compound, symmetry, case, method, result
rhombohedral Hf2ScZr4(10-11) slab, "R-3m, no. 166", 8.2 Å thick film, HSE06, mean density of states in a window of roughly ±0.2 eV centred on EF 1.121 states/eV per atom
S2Zr, -, "thin film exposing the (001) face, ≈13 Å thick, S → O substitution at the outermost S sites", PBEsol, mean nearest-neighbor separation 2.361 Å; out-of-plane distance between the outermost atoms 10.21 Å; substituent–host nearest-neighbor distance in the film 1.978 Å